* Sr2Cr3As2O2 [I-4m2], at 8 GPa: HSE06 average volume per atom 15.6 Å^3/atom
* Sc-Hf-Pt-Pd compound ScHfPtPd [#216]: SevenNet-l3i5 (machine-learned potential) softest optical mode frequency at q = 0 (negative if unstable) -73.54 cm-1